Computed values

r2SCAN+rVV10 predicts that one H2O molecule in AlN with an amorphous structure (at one cell's lowest site, centred 2.48 Å from the nearest atom of the undisturbed glass, closest contact H to N 1.62 Å, at rest) (remark: a learned potential made the glass; bonds of the glass change; for the intact gas, which may also react with the glass) has a harmonic wavenumber of the guest with the glass held still (highest mode) of 2970 cm-1, a harmonic wavenumber of the guest with the glass held still (2nd highest mode) of 2460 cm-1, a harmonic wavenumber of the guest with the glass held still (3rd highest mode) of 1590 cm-1, a harmonic wavenumber of the guest with the glass held still (4th highest mode) of 1070 cm-1, a harmonic wavenumber of the guest with the glass held still (5th highest mode) of 920 cm-1 and a harmonic wavenumber of the guest with the glass held still (6th highest mode) of 780 cm-1.
r2SCAN meta-GGA predicts that interstitial O in amorphous In-Ga-Zn oxide (In:Ga:Zn = 1:1:4) (charge -2, as an oxide ion, with O bonded to Zn at 2.02 Å, Zn at 2.10 Å, In at 2.16 Å, Zn at 2.25 Å) (remark: a learned potential made the glass) has a highest harmonic wavenumber of the defect's atoms, with the host held of 531 cm-1 and a Bader charge of that O of -1.31 e.
HSE06 + Boltzmann transport with a constant mean free path predicts that CsTe₂O₆ (Fd3̄m) (r2SCAN structure) (remark: not checked against measurements; its Fermi surface is small, so slight doping could change this greatly) has a transverse orbital magnetoresistance Δρ/ρ (averaged over three axes, with field times mean free path at 100 T nm) of 9.7 %, a transverse orbital magnetoresistance Δρ/ρ (averaged over three axes, with field times mean free path at 1000 T nm) of 320 %, a longitudinal orbital magnetoresistance Δρ/ρ (averaged over three axes, with field times mean free path at 100 T nm) of 1.1 % and a longitudinal orbital magnetoresistance Δρ/ρ (averaged over three axes, with field times mean free path at 1000 T nm) of 9.9 %.
ωB97M-V//r2SCAN+rVV10 with a CCSD(T) cluster correction gives the etch step (*Si)2GeF2 + HF(g) + H2O(g) → (*Si)GeF3 + *SiH + H2O(g) (HF breaking the Ge-Si back bond, with H2O as the proton's relay; once the site has reacted with 1 HF) on (100)-(2×1) Si₀.₅Ge₀.₅ with one H on each dimer atom (at a site where one Ge atom starts bonded to F at 1.74, F at 1.76, Si at 2.39, Si at 2.39 Å, 1.22 nm² cell) (remark: r2SCAN+rVV10 missed its lab check on barriers; a lower path may exist; one random arrangement of the alloy) an activation barrier (from the adsorbed state) of 2.31 eV, a transition-state energy (relative to the separated reactants) of 1.44 eV and a reverse barrier (from the adsorbed products) of 1.78 eV.
B2GP-PLYP-D3(BJ)//ωB97X-D3(BJ) gives the reaction W(CO)₅(PH₃)(g) + e⁻ → W(CO)₅(g) + PH₃⁺(g) + 2e⁻ (remark: not checked against measurements) a thermochemical threshold energy at 0 K of 11.56 eV.
ωB97M-V/SMD//B3LYP-D4 predicts that hydrolytic cleavage of the silicon–oxygen bond of the SiO₂ model compound Si(OH)₂F-OSi(OH)₃ facilitated by aqueous H₃PO₄ (3 further explicit waters, etchant at 1 mol/L, an alternative to the lowest path found, associative path) (remark: this method missed its lab check) has a Gibbs energy barrier at 25 °C (largest rise from the reactants or any minimum reached first) of 62.7 kJ/mol.
transition-state theory on r2SCAN+rVV10 gives the reaction Hf(NMe2)4 → Hf(NMe2)3* + NMe2* (Hf(NMe2)4 = tetrakis(dimethylamido)hafnium) at a full inhibitor layer of iodoethane (bound by EtI → C2H4* + I* + ½ H2; 2.5 per nm²), less one molecule per cell, on bare Ru(0001) slab (1.57 nm² cell, gas at 10 Pa) (remark: not checked against measurements; the inhibitors move aside, over an unknown barrier; the product can fall back, so it assumes a further step that takes 1 s; with estimated vibrations) a log10 of the net rate per site in s⁻¹, ignoring competing reactions (150 °C) of -4.3, a log10 of the net rate per site in s⁻¹, ignoring competing reactions (250 °C) of -7.3 and a log10 of the net rate per site in s⁻¹, ignoring competing reactions (350 °C) of -9.3.
RPBE + Boltzmann transport with electron-phonon scattering gives MgHg₂ (I4/mmm) (remark: the same calculation in r2SCAN missed its lab check on Hall coefficients for a constant mean free path; may not be converged) an ordinary weak-field Hall coefficient at 295 K (negative if electron-like) (field along a) of -1.65 ×10⁻¹⁰ m³/C, an ordinary weak-field Hall coefficient at 295 K (negative if electron-like) (field along c) of -1.27 ×10⁻¹⁰ m³/C, an ordinary weak-field Hall coefficient at 295 K (negative if electron-like) (averaged over directions) of -1.52 ×10⁻¹⁰ m³/C and a phonon-limited Hall mobility at 295 K (from the means over directions) of 6.6 cm²/(V s).
harmonic transition-state theory on r2SCAN+rVV10//rev-vdW-DF2 predicts that SiH₃OH* dissociation into SiH₃* and OH* on Mo(321) (remark: the same calculation in rev-vdW-DF2 missed its lab check on barriers; it probably has a faster way to split) has a log10 of the forward rate constant in s⁻¹ (200 °C) of 9.6, a log10 of the forward rate constant in s⁻¹ (300 °C) of 10.1, a log10 of the forward rate constant in s⁻¹ (400 °C) of 10.6, a log10 of the backward rate constant in s⁻¹ (300 °C, per site at unit coverages) of -2.1 and a log10 of the reaction probability per collision from the gas (300 °C) of 0.0.
RPBE//r2SCAN+rVV10 gives the reaction Hf(C2H5)* + F* + C2H6(g) → Hf(C2H5)2* + HF(g) at a top Hf atom (originally bonded to 5 F and 1 O) on amorphous HfO2 with 6.7 F per nm² (1.19 nm² cell) (remark: not checked against measurements; a state may be metastable; one patch of a glass that a learned potential made; the surface is metastable, as it has a lower form) a reaction energy of the ligand's uptake of 3.04 eV.
LC-ωPBE-D3(BJ)/SMD//B3LYP-D4 predicts that the aqueous cleavage of the Ge-O bond of Ge(GeH3)3-OGeH3 (a cluster model of germanium's native oxide) by water (3 further explicit waters, in pure water, direct path with no adduct) (remark: this method missed its lab check) has a Gibbs energy of the reactant complex relative to the separated reactants (25 °C) of 6.5 kJ/mol, a Gibbs energy of the transition state relative to the separated reactants (Ge-O forms, Ge-O breaks and 4 H transfers, 25 °C) of 99.7 kJ/mol and a Gibbs energy of the product complex relative to the separated reactants (25 °C) of 19.0 kJ/mol.
HISS predicts that O_i in a-In-Zn-O (In:Zn = 1:1) (at a site where it rests at charge 0 as a peroxide ion, with O bonded to Zn at 2.04 Å, In at 2.19 Å, In at 2.21 Å, and O bonded to Zn at 2.16 Å, In at 2.23 Å, Fermi level at the conduction band minimum, against ½O2) (remark: a learned potential made the glass; not checked against measurements, and a related check on crystals missed; one site in one model) has a formation energy (charge 0) of 0.78 eV and a formation energy (charge -2) of -1.18 eV.
r2SCAN meta-GGA predicts that Mg₂Cu (Fddd) (with a the shortest axis and c the longest) (remark: not checked against measurements) has a Fermi surface area summed over both spins of 21.7 Å⁻², a mean Fermi velocity of 9.43 ×10⁵ m/s and a density of states at the Fermi level of 0.276 states/(eV atom).
dielectric-dependent r2SCAN hybrid on r2SCAN geometries predicts that B_C at the C core of the basal-plane 90° Shockley partial dislocation in SiC (P6₃mc) (4H polytype, Burgers vector 1/3⟨1-100⟩, line along ⟨11-20⟩, glide plane (0001), core structure: glide set, with the double-period reconstruction, one defect per 12.3 Å of line) (remark: the same calculation in r2SCAN missed its lab check in Si) has a binding energy to the dislocation (positive if they attract, charge -1) of 1.31 eV.
HSE06 ΔSCF gives an O atom (bonded to 2 Si at 1.63 to 1.65 Å with an angle of 140°; 3.2 Å from the defect's centre; 2.3 Å into the amorphous SiO2 from the interface at the Ga face (0001) of GaN) at an O vacancy (charge 0; 4.4 Å into the amorphous SiO2 from the interface at the Ga face (0001) of GaN) in a stack of SiO2 on the polar faces of GaN (remark: atoms' shifts narrowly missed their lab check; one small model of the interface) a core-level O 1s binding-energy shift (relative to the mean line inside the amorphous SiO2 without the defect) of -0.42 eV.
r2SCAN+rVV10 gives the reaction O-SiH(NMe2)2* → O-SiH2(NMe2)* + MeN=CH2 (β-hydride elimination; following O-H* + SiH(NMe2)3 → O-SiH(NMe2)2* + HNMe2; the grafted Si is bonded to one O of the surface) on a-SiO₂ with 4.1 OH/nm² (1.45 nm² cell) (remark: one patch of a glass that a learned potential made) a Bader charge of the reacting Si atom at the transition state of 2.97 e, a Bader charge of the reacting N atom at the transition state of -1.40 e, a Bader charge of the reacting C atom at the transition state of 0.42 e and a Bader charge of the reacting H atom at the transition state of -0.28 e.
r2SCAN meta-GGA predicts that Ru_Ir in fcc Ir (remark: the same calculation in PBEsol missed its lab check) has a relaxation volume of -0.7 Å³, a slope of the formation energy with tensile biaxial strain in the (111) plane of 26 meV/% and a slope of the formation energy with tensile strain under uniaxial stress along [100] of 8 meV/%.
r2SCAN+rVV10//rev-vdW-DF2 predicts that Sc₃P (Pnma) (remark: not checked against measurements; counts from a magnetic state of an element, which rev-vdW-DF2 finds nonmagnetic) has a harmonic enthalpy of formation at 298 K (from solid Sc and black phosphorus) of -0.916 eV/atom.
r2SCAN+rVV10 gives silicon and tin co-doped tetragonal-phase ZrO₂ (P42/nmc), at 6.25% and 6.25% of cation sites, respectively (stress-free, one quasi-random Zr28Si2Sn2O64 cell) (remark: the tetragonal cell is distorted, and is tetragonal only on average) a volume per cation site of 33.61 Å³.
transition-state theory on RPBE//r2SCAN+rVV10 predicts that the reaction Si2H6(g) → SiH3* + SiH3* (dissociative adsorption) at the two atoms of one dimer (bare Si and bare Si) on strained Si₀.₂₅Ge₀.₇₅(001)-(2×1):H, lattice-matched in plane to Si (−3.0%), with the reaction site excluded from the H coverage (2.36 nm² cell) (remark: r2SCAN+rVV10 missed its lab check on barriers; one random arrangement of the alloy) has a log10 of the rate of crossing the barrier in s⁻¹ (from the gas at 1 Torr, per free site, 300 °C) of -6.6, a log10 of the rate of crossing the barrier in s⁻¹ (from the gas at 1 Torr, per free site, 400 °C) of -5.3 and a log10 of the rate of crossing the barrier in s⁻¹ (from the gas at 1 Torr, per free site, 500 °C) of -4.4.
r2SCAN+rVV10 predicts that BuPO3H2 adsorbed on TiN(111), with a full layer of NH in the places of the next N (coverage 0.68 per nm², intact) (remark: an idealized termination) has a shortest hydrogen bond (O-H···N, from the adsorbate's H to the acceptor) of 2.01 Å, a largest change in O-H bond length on adsorption of 0.024 Å and a largest change in P-O bond length on adsorption of 0.012 Å.
DFT (PBEsol) predicts that Si (Fd3̄m) (in shear on (111) along [1-10], other stresses relaxed) has a true shear stress (at 21% shear strain) of 7.40 GPa, a true shear stress (at 24.5% shear strain) of 7.64 GPa and a true shear stress (at 28% shear strain) of 7.46 GPa.
RPBE//rev-vdW-DF2 gives O-adatom-covered β-Mo₂N(001) (Mo/N-terminated) (1.08 nm² cell) (remark: not checked against measurements) a mean formation energy per adsorbate (14.8 per nm², against O2(g)) of -2.28 eV and a mean formation energy per adsorbate (16.7 per nm², against O2(g)) of -2.23 eV.
harmonic transition-state theory on RPBE//rev-vdW-DF2 gives the reaction Al(CH3CH(CH2)CH3)2* + TiCpCl3* → Al(CH3CH(CH2)CH3)2Cl* + TiCpCl2* on Al-terminated Al3Ti(110) (remark: the program warned about an electronic state) a log10 of the backward rate constant in s⁻¹ (300 °C, per site at unit coverages) of 5.9.
LAK on r2SCAN geometries gives an O atom (bonded to 2 Ga and 1 Zn; 3.14 Å from the defect) at an O vacancy holding one H (charge +1; as H on metal; the missing O was bonded to 2 In and 2 Zn; nearest metals Zn at 2.0 Å, Zn at 2.0 Å, In at 2.1 Å, Zn at 3.2 Å and Ga at 3.3 Å) in non-crystalline InGaZnO₄ formed by cooling at 270 kelvin per picosecond (remark: such values missed their lab check; a learned potential made the glass; includes a lasting rearrangement of the glass) a quadrupole coupling C_Q of ¹⁷O of 5.06 MHz.
r2SCAN+rVV10 predicts that zinc blende Al₀.₆₇Sc₀.₃₃N doped with 8.33% La on the cation sites (stress-free, one quasi-random Al28Sc16La4N48 cell) has a mean Bader charge of Al of 2.48 e, a mean Bader charge of Sc of 1.86 e, a mean Bader charge of La of 1.77 e and a mean Bader charge of N of -2.21 e.
transition-state theory on HSE06-D3(BJ)//r2SCAN+rVV10 predicts that H2 adsorbed on amorphous Al₂O₃ (7.2 OH/nm²) after the reaction Ru(dmbd)(CO)₃ → Ru(dmbd)(CO)₂* + CO (1.11 nm² cell, gas at 10 Pa) (remark: not checked against measurements; one patch of a glass that a learned potential made; the slab has a lower form) has a log10 of the equilibrium fractional coverage by the intact molecule, ignoring reactions (250 °C) of -7.0.
HSE06 on r2SCAN+rVV10 geometries predicts that α-PbO2-type TiO2 with 4 Al for Ti and 2 O vacancies in 16 formula units (lowest arrangement found, stress-free, space group P-1) (remark: not checked against measurements; the α-PbO2-type cell's phonons weren't tested) has a calculated band gap of 4.4 eV.
B2GP-PLYP-D3(BJ)//ωB97X-D3(BJ) predicts that the gas-phase dissociative ionization e⁻ + NbO(OMe) → Nb(OMe)⁺ + O + 2 e⁻ (remark: not checked against measurements) has a thermochemical threshold energy at 0 K of 13.71 eV.
r2SCAN meta-GGA predicts that the Al site occupied by Y in a stack of amorphous Al₂O₃ between two Mo(110) contacts with an extra 6.2 O per nm² (2.4 Å from the electrode's outer plane at interface 1, at a site bonded to 5 O, 8.9×10¹³ per cm²) (remark: one site in one model; only its sign was checked against measurements) has a shift of the electron barrier (positive if the effective work function rises) of 0.04 eV.
ωB97M-V/SMD//B3LYP-D4 predicts that Ge–O bond cleavage in Ge(OH)₂F-OGe(OH)₃ (a cluster model of GeO₂) by F⁻ in aqueous solution (3 further explicit waters, etchant at 1 mol/L, associative path) (remark: this method missed its lab check; the change with temperature is unreliable) has a Gibbs energy barrier at 80 °C (largest rise from the reactants or any minimum reached first) of 51.7 kJ/mol and a log10 of the Eyring rate per bond in s⁻¹ (80 °C, 1 mol/L of etchant) of 5.2.
RPBE + transition-state theory with r2SCAN vibrations gives Pd₂Si (P6̄2m) (0.2 at.% excess Si) (remark: the same calculation in r2SCAN missed its lab check on diffusion in compounds; the vibrations may not be converged with the k-points; the crystal distorts easily, so it may depend on the cell; may be far off, as the crystal is nearly unstable; a lower path may exist) a log10 of the net-transport (not tracer) diffusivity of whole formula units in cm²/s at 100 °C (along c) of -20.3, a log10 of the net-transport (not tracer) diffusivity of whole formula units in cm²/s at 300 °C (along c) of -14.2 and a log10 of the net-transport (not tracer) diffusivity of whole formula units in cm²/s at 400 °C (along c) of -12.5.